DFT-HSE06 run on (001)-oriented monoclinic PuK₂Cl₆ surface [C2/m], 12.0 Å slab finished: largest atomic spin magnetic moment = 3.951 μ_B
optB88-vdW run on (001)-oriented beta-osmium tetraphosphide surface, 18.7 Å slab finished: ionization potential (IP) = 5.28 eV
r2SCAN+rVV10 run on monoclinic PdSe₆Cl₂ [P2₁/c], neutral chlorine antisite on the palladium site, supercell of 36 atoms finished: net spin magnetisation per cell = 1 μ_B, largest atomic spin magnetic moment = 0.166 μ_B
DFT-r2SCAN run on rhombohedral Zn₂Cd₅Te₇ [R3m], bismuth substituting for tellurium (site 5 of 7), site fraction 1/21 (remark: doubtful: the moment doesn't fit the electron count, so bands are partly filled on this k-mesh) finished: net spin magnetisation per cell = 0.556 μ_B, largest atomic spin magnetic moment = 0.140 μ_B
DFT-r2SCAN run on tetragonal AuNiBaP [P4/nmm] finished: E_f = -0.80 eV atom⁻¹
r2SCAN+SOC run on cubic GaPdY₂ [Fm3̄m] finished: DOS near E_F (about ±0.4 eV) = 0.566 states/eV per atom
DFT-r2SCAN run on tetragonal AgTi₂ZrN [P4/mmm], hafnium substituting for zirconium, doped with 12.5% hafnium finished: DOS near E_F (about ±0.4 eV) = 0.735 states/eV per atom
DFT-r2SCAN run on CsSnBiI5Br [Cc] (remark: doubtful: it includes the strain energy of another functional's geometry) finished: mixing enthalpy with respect to P3̄1c CsSnBiBr₆ and P3̄1c CsSnBiI₆ = -0.529 meV atom⁻¹
DFT-r2SCAN run on (112̄0)-oriented rhombohedral ordered In₀.₈Ga₀.₂As surface [R3m], 6.4 Å slab finished: average distance from each atom to its closest neighbor = 2.575 Å, distance between the top and bottom atomic planes of the slab = 4.845 Å, smallest interatomic separation = 2.420 Å
DFT (LDA) run on Cs2Rb2OAt2 [I4/mmm], (100) surface, 14.2 Å film finished: electron affinity χ = 2.42 eV
DFT-HSE06 run on YSc2Ni3 [P4/mmm], (110) surface, 6.8 Å film finished: electron work function = 3.39 eV
r2SCAN+D3(BJ)-ATM+SOC run on monoclinic Zn₃MgSeTe₃ [Cm], neutral magnesium antisite on the zinc site (next to 1 Se and 3 Te), 32-atom supercell, referenced to the pure elements (remark: doubtful: it includes the strain energy of another functional's geometry) finished: defect formation enthalpy ΔH_f = -1.05 eV
TASK run on (112̄0)-oriented hexagonal InTi₄C₂P surface [P6̄m2], 4.7 Å slab finished: DOS near E_F (about ±0.2 eV) = 0.505 states/eV per atom
SOGGA run on Zr6NO2 [Pnnm] finished: DOS near E_F (about ±0.4 eV) = 0.603 states/eV per atom
rev-vdW-DF2 run on SiO2 [I-42d], Sb substituting for Si, 1 in 16 finished: net spin magnetisation per cell = 1 μ_B, largest atomic spin magnetic moment = 0.215 μ_B
DFT-r2SCAN run on tetragonal Al₂CuIr₂CrZr₂ [P4̄m2], neutral chromium antisite on the copper site, 32-atom supercell, referenced to the pure elements finished: defect formation enthalpy ΔH_f = 0.27 eV